First-principles data

Crystal	Symmetry	Theory	Cell volume per atom [Å³/atom]
AgCd2AlTe4	I-42m	r2SCAN+rVV10	32